First-principles data

amorphous ternary oxide containing indium and gallium in a mole ratio of 2 to 1, O atom (bonded to 4 In at 2.06 to 2.43 Å), defect-free quenched configuration #4 by HSE06 on r2SCAN geometries (remark: such values missed their lab check; a learned potential made the glass) => ¹⁷O quadrupolar coupling constant C_Q -4.46 MHz
Pd2Si in P-62m, Re incorporated on the Pd sublattice, lowest-energy inequivalent site, rich limits bounded by the elemental phases or spontaneous vacancy formation, competing compounds not considered by optB86b-vdW on r2SCAN geometries (remark: not checked against measurements) => Re impurity formation energy in the Pd-rich limit, referenced to bulk Re 2.29 eV, Re impurity formation energy in the Si-rich limit, referenced to bulk Re 1.27 eV
ordered Hf0.5Zr0.5O2 in Pc, pair made of Ta incorporated on the Hf sublattice and a Zr vacancy, ordered phase of the alloy, minimum-energy defect configuration at each q by HSE06 (remark: its two charges lie on unlike sites or axes; not checked against measurements) => transition level ε(1-/3-) measured from the VBM 1.82 eV, ∂(ε(-1/-3) − E_VBM)/∂P 16 meV/GPa, pressure coefficient of the (-1/-3) transition level relative to the conduction band, as depth below the CBM -5 meV/GPa
gas-phase dissociative electron attachment e⁻ + CoCp(thf) → Co(thf) + Cp⁻, thf: tetrahydrofuran by PBE0-D3(BJ)//ωB97X-D3(BJ) (remark: not checked against measurements) => thermochemical reaction threshold ΔE(0 K) 1.55 eV
GaEt3 adsorbed on bare β-Si3N4(0001), coverage 0.67 per nm², reacted: split into GaC2H5 (on N) and 2 × C2H5 (on Si), 2 Ga-C bonds opened by HSE06-D3//r2SCAN+rVV10 (remark: not checked against measurements; the surface is metastable, as it has a lower form; other products may be lower) => reaction energy for chemisorption from the gas, with reaction at the surface (negative = exothermic) -6.09 eV
Mo2C in Pbcn, Fe at an interstitial site by optB86b-vdW on r2SCAN geometries => atomic magnetic moment of iron 0.3 Bohr magnetons
SiH3N(CH3)2* → SiH2N(CH3)2* + H*, Co/Si-terminated CoSi(100), 0.6 iPr-dad nm⁻² precoverage, 1.56 nm² cell, iPr-dad: 1,4-diisopropyl-1,4-diazabutadiene by r2SCAN+rVV10//rev-vdW-DF2 (remark: the same calculation in rev-vdW-DF2 missed its lab check on clean surfaces' barriers; the slab's lower magnetic state isn't used) => ETS relative to the gas-phase reactant -2.05 eV
RuO2/o-Hf0.5Zr0.5O2/RuO2 stack in short circuit ((001)-oriented Pca2_1 film, O-terminated (100) electrodes), 8 cation planes thick, ordered alloy, rutile RuO2 strained to fit the film, abrupt single-domain model, polarization counted from cubic fluorite, with 1 O added for each outermost cation at its top interface, polarized toward the top interface by r2SCAN+rVV10 (remark: not checked against measurements; carriers spilled into the film in r2SCAN+rVV10, so barriers and fields reflect a pinned band edge, not the interface) => Pz(film center)/Pz(bulk) 124 %
sapphire (Al2O3), C incorporated on the Al sublattice, total magnetization (μB): 0 for q = -1, 1 for q = -2, metastable minimum for q = -1 by HISS (remark: it has rearranged away from the named sites; one charge is never the lowest (negative U)) => ΔQ (-1/-2) 6.30 amu^½ Å, maximum atomic displacement between charge states -1 and -2 0.97 Å
a shorted capacitor of polar (Pca21) ZrO2 (001) between N-ended TiN(111) electrodes, 8 cation planes thick, rock-salt TiN strained to fit the film, abrupt single-domain model, polarization counted from cubic fluorite by r2SCAN+rVV10 (remark: not checked against measurements; an electrode reconstructed) => out-of-plane electric field E_film (negative if opposed to the polarization P) 9.1 MV/cm
amorphous InGaZnO4 with 6.9 OH per nm², band of the rock of CH3 bonded to C (the 2nd highest in wavenumber of 3 such; 2 modes per cell) at the reacting site before the step O-H* + O-SiH2(NHtBu)* → (O)2SiH2* + tBuNH2 (earlier: SiH2(NHtBu)2 binds at O-H and loses NHtBu as tBuNH2), 1.2 nm² cell by r2SCAN+rVV10 (remark: not checked against measurements; one small patch, and a learned potential made the glass) => IIR per cell (E ⊥ surface) 1.6 km/mol
cation-deficient wurtzite Al0.75Sc0.25N with 2.08% of cation sites vacant to compensate O on 6.25% of anion sites, (0001) thin film, in-plane biaxial strain +2%, one Al35Sc12N45O3 quasirandom supercell, homogeneous ferroelectric switching along the path through the planar h-BN-like configuration by r2SCAN+rVV10 (remark: this method missed its lab check; real films switch at far lower fields) => intrinsic switching field from the maximum slope of the energy path, forward 19.3 MV/cm, intrinsic switching field from the maximum slope of the energy path, backward 17.7 MV/cm
amorphous In-Ga-Zn oxide (In:Ga:Zn = 1:3:6), 13 O atoms (those within 4 Å of the defect) at an O vacancy holding one H (charge +1; as H on metal; the missing O was bonded to 4 Zn; nearest metals Zn at 2.0 Å, Zn at 2.0 Å, Zn at 2.9 Å, Zn at 2.9 Å and Zn at 3.3 Å) by r²SCAN (remark: not checked against measurements; a learned potential made the glass; without the cell's charged background, about 0.2 eV higher per unit of positive charge) => average initial-state O 1s core-level binding energy shift relative to the same atoms in the defect-free structure 0.07 eV
amorphous In-Ga-Zn oxide (In:Ga:Zn = 1:1:4), Zn atom (bonded to 4 O; 3.13 Å from the defect) at an O vacancy holding one H (charge -1; as H on metal; the missing O was bonded to 1 Ga and 2 Zn; nearest metals Ga at 1.6 Å, Zn at 1.7 Å, Zn at 2.3 Å, Zn at 3.1 Å and Zn at 3.2 Å) by LAK on r2SCAN geometries (remark: such values missed their lab check; a learned potential made the glass; metals trap two of the electrons, and in HSE06 such forms are almost never as stable as charge +1) => nuclear quadrupole coupling constant C_Q of ⁶⁷Zn 45.3 MHz
amorphous MgSiO3, reaction Si-O + H2 → Si-H + H-O of one molecule with one Si-O bond, at one 1.56 Å bond picked for a low transition state, with the attacked Si bonded to 4 O, and the leaving O to 1 Si and 1 Mg at an angle of 144° to the bond by PBE0-D3(BJ) on r2SCAN+rVV10 geometries (remark: barely checked against measurements; a learned potential made the glass; probably about 0.2 eV too low, to judge by coupled cluster on molecules; the search is unsure in glasses with a metal; includes the molecule's move from another atom, where it may react more easily; the attacked bond doesn't fully break) => ΔE‡ relative to the molecule's lowest minimum beside the bond 1.72 eV
polar orthorhombic Hf0.75Zr0.25O2 (space group 29) with cation-site Gd at 12.5% and compensating O vacancies on 3.12% of the O sublattice, at zero stress, single quasirandom Hf21Zr7Gd4O62 supercell without domain walls, tensor axes: 1 long axis, 3 along P (P = 0 in fluorite) by PBEsol (remark: not checked against measurements) => C11 322 GPa, C22 363 GPa, C33 366 GPa, C23 129 GPa, C13 114 GPa, C12 141 GPa
AlF3 (amorphous), top Al atom (originally bonded to 5 F) carrying 1 TMEDA (TMEDA = tetramethylethylenediamine), 1.39 nm² slab cell by r2SCAN+rVV10 (remark: a state may be metastable; one site of one small amorphous model) => Al Bader charge 2.61 e, overall QTAIM (Bader) charge of the ligands 0.13 e, outward movement of the Al atom 0.37 Å, minimum bond length of the Al atom to the surface 1.83 Å, number of surface bonds retained by the Al atom 3
bare Si0.5Ge0.5(001)-2×1, band of the Si-Si stretch of SiH3 bonded to Si (mixed with the motion of the slab's own bonds; one mode per cell) at the reacting site after the step Si2H6(g) → Si2H5* + H* (at the two atoms of one dimer (bare Si and bare Si)), 2.5 nm² per periodic cell by PBEsol (remark: not checked against measurements; the product may have lower forms; rough, from few k-points) => infrared intensity per cell, sum of the two in-plane polarizations 0.4 km/mol
substitutional Cd on the B site next to V_N in suspended monolayer h-BN by HSE06 (remark: depends on the cell's size; not checked against measurements) => binding energy Eb (neutral defects, positive if bound) 7.08 eV
monoclinic ZrO2 in P2_1/c, pair made of Al incorporated on the Zr sublattice and an O vacancy, charge 0, spin 1/2, on the O site with 3 Zr at a mean 2.09 Å, about C1 symmetry, nucleus: O with 1 Al at 1.92 Å and 2 Zr at 2.04 to 2.07 Å, 3.7 Å from the atom with the most spin by r2SCAN on HSE06 geometries => atomic spin population (Voronoi partitioning) 0.035 electrons
gas-phase dissociation SeMe(NEt2)⁺ → Se(NEt2) + CH3⁺ by ωB97M-V//ωB97X-D3(BJ) (remark: not checked against measurements; the ion is at best metastable) => E_diss at 0 K 4.79 eV
gas-phase dissociation Zr(NMe2)3(SMe)⁺ → Zr(NMe2)3 + SMe⁺ (rearranged) by ωB97M-V//ωB97X-D3(BJ) (remark: not checked against measurements) => E_diss at 0 K 4.58 eV
freestanding 1T-SnS2 monolayer with one Hf adatom by dielectric-dependent range-separated hybrid r2SCAN (remark: depends on the cell's size; the adatom has sunk in, nearly as a split interstitial; the same atoms are lower as another defect; such values missed their lab check) => transition level ε(1+/0) measured from the VBM 2.52 eV, transition level ε(1+/0) measured down from the CBM 1.07 eV, vacuum-referenced (+1/0) charge transition level -5.51 eV
Co in P6_3/mmc, freestanding 0.79 nm (0001) film, slab of 4 atomic layers, ordered F adlayer (9.6 atoms/nm²) on the top surface by RPBE on rescaled PBEsol geometries (remark: this method missed its lab check on elements' work functions) => WF (avg. of top and bottom faces) 5.33 eV